## a-SiO_x with x = 1.5 (simulation cell: Si44O66), reaction Si-O + H2 → Si-H + H-O of one molecule with one Si-O bond, at one 1.62 Å bond picked as typical, with the attacked Si bonded to 3 O and 1 Si, and the leaving O to 2 Si at an angle of 148° to the bond, with the molecule beside it, before it reacts
r²SCAN+rVV10 results
remark: the glass is a bond-switching model
distance from the attacked Si to the leaving O: 1.62 Å
distance from the attacked Si to the molecule's attacking H: 4.29 Å
distance from the molecule's attacking H to the transferred H: 0.74 Å
distance from the leaving O to the transferred H: 3.50 Å